Mg2PI (R3m) / PBE+D3(BJ) / crystal density: 2.951 g cm⁻³ / mean nearest-neighbour distance: 2.534 Å / cell parameter a: 4.285 Å / unit cell dimension c: 21.92 Å / mean I-site bond distance (CN = 3): 2.903 Å
ReSeTe (P3m1) / PBE+D3(BJ) / crystal density: 10.28 g cm⁻³ / mean nearest-neighbour distance: 2.596 Å / cell parameter a: 3.339 Å / unit cell dimension c: 26.29 Å / mean Re-site bond distance (CN = 6): 2.616 Å
anatase iridium dioxide (I41/amd) / r2SCAN / crystal density: 10.30 g cm⁻³ / mean nearest-neighbour distance: 1.977 Å / cell parameter a: 3.886 Å / shortest distance between iridium and a neighbouring atom: 1.977 Å [experiment: IrO2 (tetragonal, P42/mnm): density = 11.66 g/cm³]
ZrWGe2 (Immm) / PBE / crystal density: 9.908 g cm⁻³ / mean nearest-neighbour distance: 2.647 Å / cell parameter a: 3.566 Å / cell parameter along the b axis: 4.951 Å / unit cell dimension c: 7.981 Å / mean W-site bond distance (CN = 4): 2.618 Å
wurtzite InAs (P63mc) / PBEsol / crystal density: 5.576 g cm⁻³ / mean nearest-neighbour distance: 2.635 Å / cell parameter a: 4.298 Å / unit cell dimension c: 7.063 Å / shortest distance between indium and a neighbouring atom: 2.635 Å [experiment: a = 4.274 Å (wurtzite); InAs (cubic, F-43m): density = 5.67 g/cm³ (298 K)]
In4BAs2Sb3 (Cm) / PBEsol / crystal density: 5.804 g cm⁻³ / mean nearest-neighbour distance: 2.483 Å / cell parameter a: 14.16 Å / cell parameter along the b axis: 4.286 Å / unit cell dimension c: 10.60 Å / β (conventional cell): 118.8 degrees
purple plague (AuAl2) (Fm-3m) / PBE / crystal density: 7.496 g cm⁻³ / mean nearest-neighbour distance: 2.623 Å / cell parameter a: 6.058 Å / mean Al-site bond distance (CN = 4): 2.623 Å [experiment: density = 7.71 g/cm³ (fcc, X-ray density from lattice constant), a = 5.997 Å (cF12)]
PbZn5STe5 (P3m1) / r2SCAN / crystal density: 5.678 g cm⁻³ / mean nearest-neighbour distance: 2.606 Å / cell parameter a: 4.262 Å / unit cell dimension c: 22.38 Å / mean Pb-site bond distance (CN = 4): 3.118 Å
zinc-blende gallium(III) phosphide / PBE / crystal density: 4.001 g cm⁻³ / mean nearest-neighbour distance: 2.385 Å / cell parameter a: 5.509 Å / mean P-site bond distance (CN = 4): 2.385 Å [experiment: density = 4.13 g/cm³ (zincblende, 300 K), a = 5.45 Å (300 K)]
AlGaLi2Ge2 (F-43m) / PBE / crystal density: 3.855 g cm⁻³ / mean nearest-neighbour distance: 2.608 Å / cell parameter a: 12.08 Å
Al4NiPd2Co (I4mm) / PBEsol / crystal density: 7.055 g cm⁻³ / mean nearest-neighbour distance: 2.528 Å / cell parameter a: 4.139 Å / unit cell dimension c: 12.05 Å / mean Pd-site bond distance (CN = 12): 2.683 Å
GeSnO4 (F-43m) / PBE / crystal density: 2.806 g cm⁻³ / mean nearest-neighbour distance: 1.768 Å / cell parameter a: 8.455 Å / mean Sn-site bond distance (CN = 4): 1.924 Å
CuC6 (P6/mmm) / PBEsol / crystal density: 3.725 g cm⁻³ / mean nearest-neighbour distance: 1.556 Å / cell parameter a: 4.328 Å / mean Cu-site bond distance (CN = 12): 2.363 Å
AgGaSeTe (P4/mmm) / PBE / crystal density: 6.845 g cm⁻³ / mean nearest-neighbour distance: 2.855 Å / cell parameter a: 4.038 Å / unit cell dimension c: 5.717 Å / mean Ag-site bond distance (CN = 6): 2.856 Å
GePbCSn (P3m1) / PBEsol / crystal density: 7.700 g cm⁻³ / mean nearest-neighbour distance: 2.422 Å / cell parameter a: 3.578 Å / unit cell dimension c: 15.97 Å / average first-shell bond length around the Pb site: 2.262 Å
AlB3As4 (P-6m2) / PBE+D3(BJ) / crystal density: 3.669 g cm⁻³ / mean nearest-neighbour distance: 2.077 Å / cell parameter a: 3.598 Å / unit cell dimension c: 14.50 Å / mean As-site bond distance (CN = 3): 2.077 Å